Calculated properties

| formula | space group | system | functional | remark | minimum principal component of the elastic dipole tensor, charge state +3, Fermi level at the valence band maximum (positive for expansion) [eV] | intermediate principal component of the defect elastic dipole in charge state +3, Fermi energy at the valence-band maximum, positive for a defect that expands the host [eV] | most positive principal value of the elastic dipole tensor for charge state +3, Fermi level pinned at the VBM (positive for an expansive defect) [eV] |
|---|---|---|---|---|---|---|---|
| monoclinic ZrO2 | P21/c | Ca on Zr's site next to N on O's site, in its lowest form at each charge | HSE06 | not checked against measurements | 11.1 | 24.7 | 26.6 |